formula	symmetry	theory	result
As4CuLa2Rh3	P-4m2	r²SCAN	principal EFG component V_zz at the La site -1.84 ×10²¹ V/m²; asymmetry parameter of the electric field gradient at La 0.37; La NQCC (absolute value) 9.16 MHz; position of the highest-frequency peak in the lanthanum NQR spectrum 1.94 MHz; principal EFG component V_zz at the Cu site 0.54 ×10²¹ V/m²; asymmetry parameter of the electric field gradient at Cu 0.00
Sr5In2Sn	I4/mcm	r²SCAN	principal EFG component V_zz at the In site -8.37 ×10²¹ V/m²; asymmetry parameter of the electric field gradient at In 0.33; In NQCC (absolute value) 156 MHz; position of the highest-frequency peak in the indium NQR spectrum 25.8 MHz; principal EFG component V_zz at the Sn site -0.63 ×10²¹ V/m²; asymmetry parameter of the electric field gradient at Sn 0.00
LaCu4Ag	F-43m	r²SCAN	principal EFG component V_zz at the La site 0.00 ×10²¹ V/m²; principal EFG component V_zz at the Cu site -4.06 ×10²¹ V/m²; asymmetry parameter of the electric field gradient at Cu 0.00; Cu NQCC (absolute value) 21.6 MHz; position of the highest-frequency peak in the copper NQR spectrum 10.8 MHz; principal EFG component V_zz at the Ag site 0.00 ×10²¹ V/m²
Ca2CuN	Cmcm	r²SCAN	principal EFG component V_zz at the Cu site -3.34 ×10²¹ V/m²; asymmetry parameter of the electric field gradient at Cu 0.83; Cu NQCC (absolute value) 17.8 MHz; position of the highest-frequency peak in the copper NQR spectrum 9.84 MHz; principal EFG component V_zz at the N site -0.92 ×10²¹ V/m²; asymmetry parameter of the electric field gradient at N 0.52
Al3RhTa2	P63/mmc	r²SCAN	principal EFG component V_zz at the Ta site -5.31 ×10²¹ V/m²; asymmetry parameter of the electric field gradient at Ta 0.00; Ta NQCC (absolute value) 407 MHz; position of the highest-frequency peak in the tantalum NQR spectrum 87.3 MHz; principal EFG component V_zz at the Rh site 2.91 ×10²¹ V/m²; asymmetry parameter of the electric field gradient at Rh 0.00
OSZn2	I-42d	r²SCAN	principal EFG component V_zz at the Zn site -2.71 ×10²¹ V/m²; asymmetry parameter of the electric field gradient at Zn 0.41; Zn NQCC (absolute value) 8.00 MHz; position of the highest-frequency peak in the zinc NQR spectrum 2.33 MHz; principal EFG component V_zz at the O site 2.16 ×10²¹ V/m²; asymmetry parameter of the electric field gradient at O 0.00
SrGaS3	P-1	r²SCAN	principal EFG component V_zz at the Sr site 3.76 ×10²¹ V/m²; asymmetry parameter of the electric field gradient at Sr 0.56; Sr NQCC (absolute value) 27.7 MHz; position of the highest-frequency peak in the strontium NQR spectrum 4.50 MHz; principal EFG component V_zz at the Ga site -6.87 ×10²¹ V/m²; asymmetry parameter of the electric field gradient at Ga 0.68
ordered Ba0.5Sr0.5Zn2	Imm2	r²SCAN	principal EFG component V_zz at the Ba site 3.93 ×10²¹ V/m²; asymmetry parameter of the electric field gradient at Ba 0.92; Ba NQCC (absolute value) 22.4 MHz; position of the highest-frequency peak in the barium NQR spectrum 12.7 MHz; principal EFG component V_zz at the Sr site 1.95 ×10²¹ V/m²; asymmetry parameter of the electric field gradient at Sr 0.55
AlNb6Sn	Amm2	r²SCAN	principal EFG component V_zz at the Al site 0.63 ×10²¹ V/m²; asymmetry parameter of the electric field gradient at Al 0.13; Al NQCC (absolute value) 2.22 MHz; position of the highest-frequency peak in the aluminum NQR spectrum 0.664 MHz; principal EFG component V_zz at the Sn site -0.91 ×10²¹ V/m²; asymmetry parameter of the electric field gradient at Sn 0.10
C4H16Cl4N2O2Pd	P21/c	r²SCAN+rVV10	principal EFG component V_zz at the N site -2.42 ×10²¹ V/m²; asymmetry parameter of the electric field gradient at N 0.75; N NQCC (absolute value) 1.19 MHz; position of the highest-frequency peak in the nitrogen NQR spectrum 1.12 MHz; principal EFG component V_zz at the O site -14.4 ×10²¹ V/m²; asymmetry parameter of the electric field gradient at O 0.80
As4Ni2Pd2TiZr2	Pm	r²SCAN	principal EFG component V_zz at the Ti site -3.14 ×10²¹ V/m²; asymmetry parameter of the electric field gradient at Ti 0.93; Ti NQCC (absolute value) 18.7 MHz; position of the highest-frequency peak in the titanium NQR spectrum 3.64 MHz
Y2Co2SnSiC	Cm	r²SCAN	principal EFG component V_zz at the Sn site 10.8 ×10²¹ V/m²; asymmetry parameter of the electric field gradient at Sn 0.11; principal EFG component V_zz at the Si site 4.34 ×10²¹ V/m²; asymmetry parameter of the electric field gradient at Si 0.19; principal EFG component V_zz at the C site -3.01 ×10²¹ V/m²; asymmetry parameter of the electric field gradient at C 0.41